According to r²SCAN+rVV10, SrIn4 (I4/mmm) has a volume of 29 A^3/atom.
At the DFT-r2SCAN level, the (0001) surface of CaHf3N4 (R-3m) shows a WF of 3.3 eV.
According to DFT-r2SCAN, Cs2CdI4 (#62) has an E_form of -1.4 eV per atom.
At the r²SCAN+U level, Bi2NiO6(1 1 0) (#136) shows an ionization energy of 7.0 eV.
At the a hydrogen-like model (on r²SCAN's band mass) level, Al_i in ordered In1.5Ga0.5O3 (#206) (remark: a hydrogen-like estimate) shows a donor ionization energy ΔED from the conduction band edge of 0.02 eV and a deepest defect level measured from the nearest band edge of 0.21 eV.
According to r²SCANh, Mg8Ge7CAs12P4 (#1) has a calculated band gap of 1.8 eV.
At the DD-RSH-CAM with spin-orbit coupling level, LuBi3O6 (R-3) shows a calculated DD-RSH-CAM direct–fundamental gap difference Eg,dir − Eg of 0.13 eV.
According to DFT-r2SCAN, In2Te (#164) has a volume of 36 A^3/atom.